Simulation summary

zinc-blende AlAs (F-43m), interstitial O atom by hybrid DFT (HSE06) (remark: a lower state may be missing; this method missed its lab check) -> transition level above valence band (0/-2) 1.10 eV, transition level below conduction band (0/-2) 0.99 eV
Au monomer at a close-packed step on Cu(100) by transition-state theory on RPBE with r2SCAN+rVV10's prefactor (remark: the same calculation in r2SCAN+rVV10 missed its lab check on barriers) -> rate per path of descending the step by a hop (25 °C) 740 s⁻¹, rate per path of descending the step by a hop (100 °C) 59000 s⁻¹, rate per path of descending the step by a hop (250 °C) 8.5e+06 s⁻¹, rate per path of descending the step by a hop (400 °C) 1.3e+08 s⁻¹
oxygen vacancy in amorphous indium–gallium oxide (In:Ga atomic ratio 2:1), 180-atom supercell, sample 3, EF at the CBM, referenced to ½O2 by hybrid DFT (HSE06) (remark: a learned potential made the glass; not checked against measurements) -> lowest formation energy plus long-range migration barrier (charge +2) 2.44 eV
surface dissociation step Ti(NH2)Cl4* + * → Ti(NH2)Cl3* + Cl* on N/Ti-terminated TiN(100) by rev-vdW-DF2 -> Ti-Cl distance in the transition state (breaking bond) 3.47 Å, magnitude of the transition state's imaginary frequency (rigid slab) 46 cm-1, net Bader charge on the adsorbate in the transition state -1.21 e, zero-point correction to the forward barrier -0.02 eV
bare W(110) surface, reaction SiH2I2 → SiH2I* + I* at a full inhibitor layer of aniline (bound by aniline → C6H6N* + ½ H2; 2.0 per nm²), surface cell area 1.48 nm² by rev-vdW-DF2//r2SCAN+rVV10 (remark: not checked against measurements) -> reaction energy (from the separated reactants to the adsorbed products) -3.12 eV
gas-phase dissociative ionization e⁻ + In(MeCp)Me → InMe + MeCp⁺ + 2 e⁻ by r2SCAN-D4//ωB97X-D3(BJ) (remark: not checked against measurements; a ground state's spin is unsure) -> thermochemical threshold energy at 0 K 9.03 eV
NH2/NH3-terminated AlN(0001) (3:1, one adsorbate on each top Al atom), surface N atom (bonded to 3 H and Al; donating 2 H bonds to N, donating an H bond to O; 0.1 Å below the adsorbate-free surface's top heavy atom) beside reacted HCOOH (split into CHO2 (with no bond to the surface) and H (on N)), adsorption density 1.00 nm⁻² by r2SCAN ΔSCF on r2SCAN+rVV10 geometries (remark: its lab check passed, but had no case like this; the slab has an unscreened polarization field; other products may be lower) -> final-state (screening) part of the N 1s shift (relative to the substrate's own line) 1.19 eV
gas-phase ion-pair dissociation e⁻ + CH2CHO → CHCHO⁺ (rearranged) + H⁻ + e⁻, parent molecule: vinoxy radical by ωB97M-V//ωB97X-D3(BJ) (remark: not checked against measurements) -> thermochemical threshold energy at 0 K 10.27 eV